Calculated properties

RPA@r²SCAN run on rhombohedral Zr3Ti3Ir2 (R32) finished: heat of formation = -0.46 eV per atom